DFT results

HfSiO4/Si(001) interface, O vacancy (charge 0; 2.8 Å into the amorphous HfSiO4 from the interface; nearest its centre are O at 1.2 Å, Hf at 2.0 Å and O at 2.7 Å) in a stack by PBEsol on HSE06 geometries (remark: atoms' shifts narrowly missed their lab check; one small model of the interface; includes a wider rearrangement of the stack; atoms move off their sites) => change in initial-state O 1s binding energy caused by the defect at one atom 3.1 Å from its centre 0.01 eV, change in initial-state Si 2p binding energy caused by the defect at one atom 3.3 Å from its centre 0.00 eV, change in initial-state Si 2p binding energy caused by the defect at one atom 3.4 Å from its centre -0.91 eV, change in initial-state O 1s binding energy caused by the defect at one atom 3.4 Å from its centre -0.42 eV, change in initial-state O 1s binding energy caused by the defect at one atom 3.5 Å from its centre -0.30 eV, change in initial-state Si 2p binding energy caused by the defect at one atom 3.5 Å from its centre -0.30 eV
orthorhombic Hf0.5Zr0.5O2(100) film on an amorphous SiO2 substrate, O vacancy with 2 La in place of Hf and Zr beside it (charge 0; 0.8 Å into the orthorhombic Hf0.5Zr0.5O2 from the interface; nearest its centre are La at 1.8 Å, O at 1.9 Å and La at 2.1 Å) in a stack by PBEsol on HSE06 geometries (remark: atoms' shifts narrowly missed their lab check; one small model of the interface; the alloy is an ordered stand-in; includes a wider rearrangement of the stack; atoms move off their sites) => change in initial-state O 1s binding energy caused by the defect at one atom 5.2 Å from its centre 0.09 eV
amorphous SiO2 on an amorphous InGaZnO4 substrate (structural model 2), O vacancy with added 2 F (charge 0; 5.3 Å into the amorphous SiO2 from the interface; nearest its centre are O at 1.4 Å, Si at 1.9 Å and O at 2.0 Å) in a stack by PBEsol on HSE06 geometries (remark: atoms' shifts narrowly missed their lab check; one small model of the interface) => change in initial-state O 1s binding energy caused by the defect at one atom 1.4 Å from its centre 0.26 eV, change in initial-state Si 2p binding energy caused by the defect at one atom 1.9 Å from its centre 0.18 eV, change in initial-state O 1s binding energy caused by the defect at one atom 2.0 Å from its centre 0.14 eV, change in initial-state Si 2p binding energy caused by the defect at one atom 2.2 Å from its centre 0.11 eV, change in initial-state O 1s binding energy caused by the defect at one atom 2.3 Å from its centre 0.35 eV, change in initial-state O 1s binding energy caused by the defect at one atom 2.6 Å from its centre 0.20 eV
SiO2/Si(110) interface, Si dangling bond (backed by two O and one Si) with Sb in place of the Si (charge 0; 1.7 Å into the amorphous SiO2 from the interface; nearest its centre are Sb at 0.0 Å, O at 1.9 Å and O at 1.9 Å) in a stack by PBEsol on HSE06 geometries (remark: atoms' shifts narrowly missed their lab check; one small model of the interface) => initial-state ΔBE(O 1s) due to the defect (avg. of 2 atoms, 1.9 Å from defect center) -0.34 eV, change in initial-state Si 2p binding energy caused by the defect at one atom 2.6 Å from its centre 0.12 eV, change in initial-state O 1s binding energy caused by the defect at one atom 3.2 Å from its centre 0.13 eV, change in initial-state O 1s binding energy caused by the defect at one atom 3.3 Å from its centre 0.14 eV, initial-state ΔBE(Si 2p) due to the defect (avg. of 2 atoms, 3.4 Å from defect center) -0.25 eV, change in initial-state O 1s binding energy caused by the defect at one atom 3.5 Å from its centre 0.10 eV